| Crystal | Method | Remark | Segregation energy from its most stable site in bulk Rh (negative if bound) [eV] |
|---|---|---|---|
| Pd diffusion along the Σ11 [1-10] symmetric tilt boundary with a (113) boundary plane in fcc Rh | GGA-PBEsol | the same calculation in r2SCAN missed its lab check | -0.16 |